DFT results

crystal  symmetry  case  functional  remark  result
cubic O₆Pb₂WZn  No. 225  -  PBEsol  -  electron effective mass 1.37 m0
NbS₂  -  freestanding sheet  WC  -  wavenumber of the lowest-lying optical phonon at the Brillouin zone centre (negative if imaginary) 217.1 cm-1
orthorhombic CSi₆Sn₃  No. 44  -  PBEsol  -  formation enthalpy 0.35 eV/atom
triclinic C₇H₉NO₂S  No. 1  under 2 GPa  rev-vdW-DF2  doubtful  electron effective mass 2.17 m0